Simulation summary

compound	symmetry	measured	functional	result
hexagonal SrHgSn	P6_3mc	-	DFT (r2SCAN)	density 7.70 g/cm³; energy above competing phases -33 meV/atom; cohesive energy 2.48 eV/atom; states at Fermi level 0.08 per eV per atom
tetragonal AgCu2TaS4	P-42m	-	DFT (r2SCAN)	density 4.93 g/cm³; energy above competing phases -10 meV/atom; cohesive energy 4.49 eV/atom
LiIO3	P63	density = 4.5 g/cm³ (α, hexagonal, 293 K)	r2SCAN+rVV10	density 4.67 g/cm³; energy above competing phases -62 meV/atom; cohesive energy 3.38 eV/atom
hexagonal Sc2(CN2)3	P6_3/mcm	-	DFT (r2SCAN)	density 2.29 g/cm³; energy above competing phases 29 meV/atom; cohesive energy 6.26 eV/atom
monoclinic Tl4CaBr6	C2/m	-	r2SCAN+rVV10	density 5.52 g/cm³; energy above competing phases 44 meV/atom; cohesive energy 3.15 eV/atom
AgTaS2	P-6m2	-	DFT (r2SCAN)	density 7.75 g/cm³; energy above competing phases 14 meV/atom; cohesive energy 5.08 eV/atom; states at Fermi level 0.14 per eV per atom
tetragonal Li9Zn2P2F7	P4/nmm	-	DFT (r2SCAN)	density 3.08 g/cm³; energy above competing phases 34 meV/atom; cohesive energy 3.89 eV/atom
CaSb2	Cmcm	-	DFT (PBEsol)	density 5.80 g/cm³; states at Fermi level 0.26 per eV per atom
tetragonal LiYF4	P4/nbm	LiYF4 (scheelite, I41/a): density = 3.95 g/cm³ (single crystal)	DFT (r2SCAN)	density 4.06 g/cm³; energy above competing phases 17 meV/atom; cohesive energy 5.58 eV/atom
trigonal BiTeF	P3m1	-	vdW-DF3-opt2	density 7.92 g/cm³; energy above competing phases 83 meV/atom
rhombohedral Sr3Ge2C6H3	R3m	-	DFT (PBEsol)	density 3.94 g/cm³; states at Fermi level 0.16 per eV per atom
orthorhombic ThVB4	Cmmm	-	DFT (r2SCAN)	density 8.19 g/cm³; energy above competing phases 0 meV/atom; cohesive energy 6.61 eV/atom; states at Fermi level 0.09 per eV per atom